| Formula | Method | Triplet above the ground state [eV] |
|---|---|---|
| (+1, 0)%-strained hexagonal BN with atoms B(0,0), B(1,0), B(1,1), N(0,-1), N(0,0) and N(1,1) replaced by C, N(2,1) by O and B(1,-1) by Be | ΔSCF with r2SCAN | 2.20 |